DFT results

| compound | symmetry | system | functional | specific surface energy [J/m2] |
|---|---|---|---|---|
| rutile HfO2 | P42/mnm | (001) surface, 11.2 Å film | DFT-PBEsol | 2.1 |